Calculated properties

## Mn5O8 in C2/m, (100) surface
r²SCAN+U results
surface energy σ: 0.87 J/m2

## Cu2CoTeO6 in I212121
r²SCAN+U+rVV10 results
cell volume per atom: 10.9 Å³/atom

## Ag2ICl2 in Immm
r2SCAN results
formation energy from the elements: -0.49 eV/atom

## ScIn3S6 in I41/amd, temperature: 300
Boltzmann equation in r²SCAN results
lattice thermal conductivity (κ_xx + κ_yy + κ_zz)/3 at 300 K (r2SCAN, BTE): 2.24 W m⁻¹ K⁻¹
smallest principal value of the lattice thermal conductivity tensor at 300 K calculated with the r²SCAN functional: 2.23 W m⁻¹ K⁻¹
κ_L,max/κ_L,min (r2SCAN, 300 K): 1.02
mean relative phonon linewidth at 300 K (r2SCAN): 2.7 %
relative coherence contribution to the lattice thermal conductivity at 300 K (BTE, r2SCAN): 13.24 %

## LuInO3 in P63cm
r²SCANh results
magnetization M: 0.00 μB/atom

## Cd3ZnSe4 in I-42m, temperature: 300
r2SCAN results
phonon thermal conductivity κ_ph in the direction where it is highest, from the Boltzmann equation with r2SCAN at 300 K: 5.54 W m⁻¹ K⁻¹
mean κ_lat at 300 K with no phonon–isotope scattering (r2SCAN phonon BTE): 5.51 W m⁻¹ K⁻¹
r2SCAN BTE 4ph share of heat-carrying phonon scattering at T = 300 K: 21.6 %
r2SCAN BTE mean free path Λ_50 at 50% thermal conductivity accumulation at 300 K: 159.7 nm
κ_L along a at 300 K (BTE, r2SCAN): 5.54 W m⁻¹ K⁻¹
b-axis κ_l at T = 300 K obtained by solving the BTE with the r²SCAN functional: 5.54 W m⁻¹ K⁻¹

## cubic pyrochlore Y2Ge2O7
r2SCAN results
elastic shear modulus: 124 GPa
tensile modulus: 312.4 GPa

## ZrSnSe4 in P-3m1
r²SCAN+rVV10 results
volumetric mass density: 5.60 g cm⁻³
energy relative to the most stable decomposition products: 0 meV/atom
E_coh: 4.38 eV/atom

## Sc6Co2In(100) surface in Immm
r2SCAN results
surface energy σ: 1.41 J/m2

## GeSiTe3 in P-31m
Meep, on r²SCAN+rVV10 results
polarization extinction ratio (PER) of the wire grid at 248 nm: 30.0 dB
pass-axis transmittance of the wire grid at 248 nm: 50 %

## AgGaSnS4 in I-4, temperature: 300
Boltzmann equation in r²SCAN+rVV10 results
lattice thermal conductivity (κ_xx + κ_yy + κ_zz)/3 at 300 K (r2SCAN, BTE): 3.75 W m⁻¹ K⁻¹
lowest directional κ_L at 300 K (r2SCAN+vdW): 1.48 W m⁻¹ K⁻¹
r2SCAN+rVV10 anisotropy ratio (max/min) of the lattice thermal conductivity at 300 K: 3.31
mean phonon Γ/ω (r2SCAN+vdW, 300 K): 2.4 %
relative coherence contribution to the lattice thermal conductivity at 300 K (BTE, r2SCAN): 3.44 %

## MnCoGa(01-11) surface in P3m1
r2SCAN results
surface energy σ: 1.92 J/m2

## ScPd in Fm-3m
r2SCAN results
volumetric mass density: 6.34 g cm⁻³
energy relative to the most stable decomposition products: 302 meV/atom
E_coh: 4.67 eV/atom
electronic DOS g(E_F): 0.77 per eV per atom

## SbS2 in C2/m
AMSET without the carriers' screening of phonons (r²SCAN's bands fitted to HSE06's, with spin-orbit coupling) results
relative contribution of polar optical phonons to electron scattering in the pure crystal at 600 K: 95 %
ratio of the maximum n-type power factor along the best axis to the worst-axis power factor at the same carrier concentration (AMSET, 600 K): 16.3
n-type PF_max at 600 K (AMSET, best axis): 15.4 μW/(cm K²)
electrical conductivity at an electron concentration of 10¹⁹ cm⁻³ and 600 K (AMSET): 19 S/cm
electron drift mobility μ computed using AMSET at a carrier density of 10¹⁹ cm⁻³ and 600 K: 12 cm²/Vs

## Ag3SbS4 in Pmn21
r²SCAN+rVV10 results
theoretical electronic band gap: 0.47 eV

## Sr2CoO3 in Immm
r²SCAN+rVV10 results
volumetric mass density: 5.50 g cm⁻³
energy relative to the most stable decomposition products: 3 meV/atom
E_coh: 5.33 eV/atom

## AuVO4 in P-1
r²SCAN+U results
four-phonon scattering fraction for heat-carrying modes at 300 K from the Boltzmann transport equation with r2SCAN+U: 5.6 %

## Ba5Mg4Ag4(100) surface in I4/m
r2SCAN results
remark: perhaps lowered by a distortion
surface energy σ: 0.50 J/m2

## W3B2(101) surface in Cmmm
r2SCAN results
WF: 4.95 eV

## ThMn6Ga2Sn4 in P6/mmm
r²SCAN+DMFT at 600 K with a fixed double counting, paramagnetic, with an assumed rate for phonons results
ρ(T = 600 K) calculated within DMFT: 214 μΩ-cm
paramagnetic DMFT Seebeck coefficient at 600 K: -1 μV/K

## Y3ScO6 in R-3
perturbation theory (r²SCAN) results
ion-clamped dielectric constant passed to AMSET: 3.9

## Ca5ZnO6 in C2/m, element: Zn
PBEsol, harmonic results
Zn RMS thermal displacement per Cartesian direction at 298 K from PBEsol: 0.151 angstrom

## Mn3OF5 in Cmmm, temperature: 300
r2SCAN results
remark: without scattering by spins
phonon thermal conductivity κ_ph in the direction where it is highest, from the Boltzmann equation with r2SCAN at 300 K: 7.05 W m⁻¹ K⁻¹
mean κ_lat at 300 K with no phonon–isotope scattering (r2SCAN phonon BTE): 5.36 W m⁻¹ K⁻¹
κ_L along a at 300 K (BTE, r2SCAN): 4.66 W m⁻¹ K⁻¹
b-axis κ_l at T = 300 K obtained by solving the BTE with the r²SCAN functional: 4.38 W m⁻¹ K⁻¹
c-axis lattice thermal conductivity at 300 K from the Boltzmann transport equation with r2SCAN: 7.05 W m⁻¹ K⁻¹

## LiCu4FeO8 in F-43m
r²SCAN+U results
formation energy from the elements: -0.96 eV/atom

## RbMg4P3 in R-3m
AMSET without the carriers' screening of phonons (r²SCAN's bands fitted to HSE06's, with spin-orbit coupling) results
relative contribution of polar optical phonons to electron scattering in the pure crystal at 900 K: 90 %
ratio of the maximum n-type power factor along the best axis to the worst-axis power factor at the same carrier concentration (AMSET, 900 K): 52.0
n-type PF_max at 900 K (AMSET, best axis): 21.3 μW/(cm K²)
electrical conductivity at an electron concentration of 10¹⁹ cm⁻³ and 900 K (AMSET): 17 S/cm
electron drift mobility μ computed using AMSET at a carrier density of 10¹⁹ cm⁻³ and 900 K: 11 cm²/Vs

## Sb10Se3 in R-3m
r2SCAN results
average 400–700 nm optical absorption per particle volume for a small spherical nanoparticle in water: 8.1 μm² per μm³

## Sc2Ge2O7 in Fd-3m
r²SCAN, averaged at 300 K, over all directions results
avg. m_h*: 2.32 m_0

## MgPd2Si in Cmcm
r²SCAN+rVV10 results
compression modulus: 125 GPa

## Hf6ON in R-3, temperature: 300, grain: 20, mass of: O, mass: 64.0
Boltzmann equation in r²SCAN, with O's mass set to 64 results
average phonon linewidth-to-frequency ratio at 300 K from the r2SCAN Boltzmann transport equation with the mass of one element modified: 0.41 %
relative coherence contribution to the lattice thermal conductivity at 300 K (BTE, r2SCAN, one element's mass changed): 0.54 %
Γ_4ph/Γ_total of heat-carrying phonons at 300 K (r2SCAN, BTE, mass of one element changed): 4.0 %
Λ_50 at 300 K (phonon BTE, r2SCAN, mass of one element changed): 38.7 nm

## Sr3MoO6 in P21/c
HSE06 results
theoretical electronic band gap: 3.78 eV

## MgPt5P in P4/mmm, (113) surface
r2SCAN results
WF: 5.14 eV

## Cs2V5O13 in I4mm
r²SCAN+U, with HSE06's ε∞ results
highest Γ-point phonon frequency including LO–TO splitting: 1067 cm⁻¹
static birefringence Δn(0): 0.435